According to HSE06 hybrid DFT, interstitial H next to interstitial H in HfO2 in Pca21 (charge +1, spin 1/2, about C1 symmetry, nucleus: Hf with 7 O at 2.03 to 2.27 Å, 4.65 Å from the atom with the most spin) (remark: this charge is never the stable one; the electron may be partly the host's own) has a net spin on the atom (in its Voronoi cell) of 0.008 electrons, a net s spin on the atom (in its PAW sphere) of 0.001 electrons and a net d spin on the atom (in its PAW sphere) of 0.007 electrons.
According to HSE06 hybrid DFT, a complex of a substitutional Ga impurity and C in an interstitial position in Si (charge 0, spin 1/2, about C2v symmetry, nucleus: Si with 4 Si at 2.33 to 2.36 Å, 3.23 Å from the atom with the most spin, mean of 4 alike) has a net spin on the atom (in its Voronoi cell) of 0.033 electrons, a net s spin on the atom (in its PAW sphere) of 0.004 electrons, a net p spin on the atom (in its PAW sphere) of 0.011 electrons and a net d spin on the atom (in its PAW sphere) of 0.001 electrons.
According to r2SCAN on HSE06 geometries, B replacing C in 3C-SiC in F4̄3m, cubic (3C polytype, charge 0, spin 1/2, about C1 symmetry, nucleus: C with 4 Si at 1.88 to 1.90 Å, 3.12 Å from the atom with the most spin) has a net spin on the atom (in its Voronoi cell) of 0.059 electrons.
According to r2SCAN on HSE06 geometries, a complex of a substitutional O impurity and the vacancy in C in Fd3̄m, cubic (charge 0, spin 1, about C3v symmetry, nucleus: C with 4 C at 1.53 to 1.55 Å, 2.44 Å from the atom with the most spin, mean of 3 alike) has a net spin on the atom (in its Voronoi cell) of 0.029 electrons.
At the PBEsol on HSE06 geometries level, a complex of P replacing Si and P replacing Si in low quartz (SiO₂) (charge +1, spin 1/2, about C1 symmetry, nucleus: Si with 4 O at 1.60 to 1.64 Å, 3.01 Å from the atom with the most spin) (remark: this charge is never the stable one) shows a net spin on the atom (in its Voronoi cell) of 0.004 electrons.
According to r2SCAN on HSE06 geometries, C replacing N in β-Si₃N₄ in P6₃/m, hexagonal (charge 0, spin 1/2, on the N site with 3 Si at a mean 1.73 Å, about C3h symmetry, nucleus: Si with 3 N at 1.73 to 1.74 Å and 1 C at 1.81 Å, 1.81 Å from the atom with the most spin, mean of 3 alike) has a net spin on the atom (in its Voronoi cell) of 0.015 electrons.